Relaxed structures from a DFT study of Ca on Al's site next to Li on Al's site in AlN (P63mc)

They can include metastable forms, forms that only their symmetry keeps from distorting, and reference structures, such as a clean host or a free molecule. Many lattices were held, and may come from another functional. Learned potentials proposed many of the starting structures, and made any amorphous part.

A supercell with the defect (78 Al, 1 Ca, 1 Li and 80 N atoms, charge -2, net moment 1 μB), relaxed in HSE06:
160
Lattice="-12.4285 0 0 6.2142 -5.3817 9.9579 -1.5536 13.4542 0" pbc="T T T"
Al -12.416 1.788 0.017
Al -3.108 1.783 0.011
Al -10.874 4.489 0.004
Al -7.77 4.488 0.004
Al -4.667 4.488 0.005
Al -12.43 7.188 0.008
Al -9.324 7.183 0.011
Al -6.214 7.178 0.001
Al -3.106 7.186 0.003
Al -10.874 9.861 0.043
Al -4.661 9.872 0.003
Al -1.548 9.872 0.005
Al -12.429 12.56 0.043
Al -3.098 12.553 0.008
Al -9.316 12.562 0.105
N -4.608 -0.889 1.871
N -1.57 -0.901 1.898
N -10.995 -0.825 1.867
N -9.34 1.825 1.873
N -6.169 1.845 1.872
N -3.101 1.79 1.907
N -0.008 1.819 1.913
N -10.877 4.5 1.901
N -7.761 4.485 1.903
N -4.652 4.501 1.9
N -1.563 4.485 1.88
N -9.303 7.152 1.907
N -6.207 7.167 1.896
N -3.111 7.182 1.902
N -0.02 7.151 1.902
N -10.878 9.716 1.867
N -7.756 9.833 1.874
N -4.661 9.862 1.903
N -1.56 9.863 1.903
N -7.636 -0.815 1.963
Li -10.907 11.639 2.357
Al -10.872 0.881 2.478
Al -4.664 0.891 2.48
Al -1.544 0.89 2.484
Al -7.748 0.966 2.457
Al -9.327 3.598 2.489
Al -6.2 3.605 2.497
Al -3.105 3.586 2.475
Al -0.006 3.603 2.476
Al -10.877 6.294 2.485
Al -7.76 6.276 2.492
Al -4.654 6.284 2.492
Al -1.563 6.269 2.477
Al -9.337 8.977 2.478
Al -6.214 8.962 2.494
Al -3.103 8.974 2.493
Al 0.012 8.966 2.477
Al -7.71 11.644 2.458
Al -4.652 11.66 2.497
Al -1.54 11.676 2.476
N -5.968 -1.947 4.299
N -7.769 1.205 4.298
N -9.7 -2.017 4.385
N -3.068 -1.8 4.395
N -0.063 -1.801 4.389
N -4.665 0.894 4.387
N -1.551 0.903 4.392
N 1.556 0.913 4.404
N -6.178 3.649 4.393
N -3.105 3.583 4.384
N -0.007 3.603 4.387
N -9.353 3.656 4.387
N -7.758 6.28 4.393
N -4.641 6.278 4.388
N -1.572 6.257 4.385
N 1.544 6.297 4.392
N -6.177 8.909 4.392
N -0.054 8.905 4.39
N -9.313 8.963 4.4
N -3.108 8.963 4.392
Ca -7.858 -0.94 4.733
Al -4.63 -0.92 4.97
Al -1.568 -0.889 4.984
Al 1.431 -0.874 4.997
Al -6.209 1.849 4.967
Al -3.113 1.79 4.969
Al -0.001 1.81 4.971
Al -9.325 1.866 4.969
Al -7.765 4.487 4.972
Al -4.638 4.503 4.987
Al -1.563 4.477 4.979
Al 1.537 4.512 4.978
Al -6.194 7.148 4.99
Al -0.028 7.143 4.98
Al -9.313 7.171 4.975
Al -3.105 7.177 4.983
Al 1.503 9.739 4.994
Al -7.717 9.828 4.969
Al -4.658 9.862 4.975
Al -1.562 9.865 4.976
N -6.207 -3.599 6.878
N -3.103 -3.588 6.879
N -0.002 -3.587 6.883
N 3.106 -3.613 6.894
N -4.66 -0.897 6.88
N -1.558 -0.889 6.885
N 1.535 -0.885 6.896
N -6.211 1.802 6.876
N -3.11 1.793 6.871
N -0.004 1.801 6.877
N 3.102 1.809 6.88
N -7.768 4.484 6.871
N -4.653 4.493 6.885
N -1.556 4.484 6.878
N 1.549 4.49 6.878
N -9.318 7.17 6.876
N -6.203 7.164 6.886
N -3.106 7.176 6.881
N -0.009 7.164 6.883
N -7.785 -0.906 7.044
Al -6.225 -1.795 7.477
Al -3.113 -1.792 7.468
Al -0.011 -1.792 7.475
Al 3.097 -1.802 7.492
Al -7.77 0.892 7.474
Al -4.668 0.897 7.464
Al -1.558 0.903 7.47
Al 1.556 0.909 7.468
Al -6.212 3.591 7.469
Al -3.11 3.585 7.471
Al -0.001 3.592 7.468
Al 3.108 3.596 7.47
Al -7.762 6.275 7.471
Al -4.651 6.28 7.51
Al -1.564 6.276 7.488
Al 1.555 6.281 7.468
Al -6.211 8.964 7.47
Al -3.109 8.965 7.482
Al -0.007 8.96 7.473
Al 3.118 8.966 7.474
N -4.658 -4.481 9.352
N -1.552 -4.482 9.376
N 1.553 -4.489 9.361
N 4.666 -4.486 9.375
N -6.197 -1.804 9.387
N -3.105 -1.784 9.364
N -0.005 -1.785 9.365
N 3.081 -1.811 9.394
N -4.662 0.903 9.368
N -1.553 0.901 9.368
N 1.555 0.903 9.369
N 4.657 0.92 9.384
N -6.221 3.592 9.355
N -3.102 3.581 9.352
N 0.006 3.587 9.361
N 3.104 3.596 9.369
N -7.77 6.274 9.355
N -4.647 6.284 9.399
N -1.555 6.276 9.378
N 1.559 6.278 9.359
Al 4.658 -0.897 9.914
Al -3.114 -3.585 9.951
Al 0.005 -3.583 9.954
Al -1.559 4.476 9.953
Al 0.005 7.173 9.954
